DFT results

* am-InGaZnO4, O atom (bonded to 1 Ga and 3 Zn; 2.66 Å from the defect) at an O vacancy (charge 0; the missing O was bonded to 2 In and 1 Zn; nearest metals Zn at 1.7 Å, In at 1.8 Å, In at 2.2 Å, Zn at 2.7 Å and Zn at 3.1 Å): r2SCAN (remark: such values missed their lab check; a learned potential made the glass) ¹⁷O quadrupole coupling C_Q (eQV_zz/h) 1.82 MHz, quadrupolar asymmetry 0.82